* orthorhombic Ca<sub>2</sub>Ir<sub>2</sub>In (Immm): DFT (PBEsol) shear modulus 39 GPa, Young modulus 104 GPa